First-principles data

r2SCAN predicts that ScRhIrSi2 [I-4m2] has a ħω_ph at 50% of cumulative ρ(77 K) of 16 meV.

r²SCAN with spin–orbit coupling predicts that p-type conduction in Cd2ZnTe2Se [Cmc21] has a maximum PF/τ at 300 K of 4.8 ×10¹⁰ W/(m K² s), a maximum PF/τ at 600 K of 14 ×10¹⁰ W/(m K² s) and a maximum PF/τ at 900 K of 24 ×10¹⁰ W/(m K² s).